{"formula": "SiO2 (amorphous, OH surface density 4.1/nm²)", "case": "etch step (*O)3SiF + PF3(g) → (*O)2SiF2 + *OPF2 (PF3 breaking the Si-O back bond), Si site with initial bond lengths Si-F 1.58 Å and Si-O 1.60, 1.61, 1.63 Å, breaking the 1.63 Å bond, 1.45 nm² cell", "xc": "HSE06-D3(BJ)//r²SCAN+rVV10", "remark": "r2SCAN+rVV10 missed its lab check on barriers; one patch of a glass that a learned potential made; one site of one small amorphous model; the reference surface relaxed to a lower form; the surface is metastable, as it has a lower form", "activation energy from the adsorbed state [eV]": 2.17, "barrier height relative to the separated reactants [eV]": 1.73, "activation energy of the reverse reaction [eV]": 3.03, "Ea,overall (largest value of later-state energy minus earlier-state energy) [eV]": 2.17}
{"formula": "amorphous InGaZnO4 of low density (5.53 g/cm³)", "case": "In atom (neighbours O at 2.15, 2.20, 2.23, 2.24 and 2.27 Å; H at 1.93 Å; nearest metal In at 3.15 Å; 1.93 Å from the defect) at interstitial H (charge -1; as H on metal; nearest metals In at 1.9 Å, In at 2.0 Å, In at 3.6 Å, In at 3.7 Å and In at 3.7 Å)", "xc": "HSE06 ΔSCF on r²SCAN geometries", "remark": "not checked against measurements; a learned potential made the glass; usually not the lowest form at this charge; without the cell's charged background, about 0.2 eV higher per unit of positive charge", "core-electron binding energy shift ΔCEBE of In 3d from the In mean in the defect-free film [eV]": -0.24}